r²SCAN gives the beryllium zinc sulfide BeZn2S3 (space group Imm2, no. 44) a computed bandgap energy of 3.51 eV.
BEEF-vdW predicts that the cobalt silicide Co4Si (space group I4/m, no. 87) has a computed bandgap energy of 0.00 eV.
HSE predicts that the barium hafnium sulfide Ba2HfS4 (space group I4/mmm, no. 139) (-0.75% (001) biaxial strain) has a computed bandgap energy of 1.45 eV.
HSE predicts that the Al-Ni compound Al3Ni2 (space group Immm, no. 71) (-1% (100) biaxial strain) (remark: doubtful: it relaxed to a cell whose proportions differ from the given one's by over 8%) has a computed bandgap energy of 0.00 eV.
r²SCAN+D3(BJ) gives Au2Sr2AsPO8 (space group Amm2, no. 38) a computed bandgap energy of 1.78 eV.
optB86b-vdW gives the lead tin telluride PbSn4Te5 (space group C2/m, no. 12) a computed bandgap energy of 0.15 eV.
GLLB-SC predicts that MgZnSi2P4 (space group I-4) has a computed bandgap energy of 2.39 eV.
mTASK gives magnesium chloride (space group P6_3mc, no. 186) a computed bandgap energy of 9.84 eV. When MgCl2 (R-3m) is measured, the band gap is 9.2 eV.
v2-sregTM gives Ba2NI (space group P6_3/mmc, no. 194) (0.5 GPa) a computed bandgap energy of 1.16 eV.
HSE03 predicts that LaMn2Ge2N (space group Cmmm) (-2% biaxial strain in the (001) plane) has a computed bandgap energy of 0.00 eV.
r²SCANh gives rubidium orthovanadate (space group I-42m, no. 121) (constrained to the K3VO4 lattice) a computed bandgap energy of 4.92 eV.
HLE17 gives B3 aluminum phosphide a computed bandgap energy of 2.80 eV. In the lab, AlP (F-43m) shows a band gap of 2.42 eV (298 K).
HSE gives the palladium platinum sulfide PdPtS2 (space group I4_122, no. 98) a computed bandgap energy of 1.20 eV.
DD-RSH-CAM predicts that CsHO (space group Cmc2_1, no. 36) has a computed bandgap energy of 7.74 eV.
rVV10 gives silver dicyanamide (space group Cmcm, no. 63) (remark: doubtful: it relaxed to a cell whose proportions differ from the given one's by over 8%) a computed bandgap energy of 2.61 eV.
GGA-PBEsol predicts that the scandium hafnium tungsten oxide Sc2HfWO (space group P4/mmm, no. 123) has a computed bandgap energy of 0.00 eV.